DFT results

Formula & Method & Adsorption energy of the last O atoms [eV] & Mean O adsorption energy [eV] \\
\hline
atomic oxygen on the Zr(0001) surface following a 1 L O$_2$ exposure at 300 K & BEEF-vdW (VASP) & -5.75 & -5.74 \\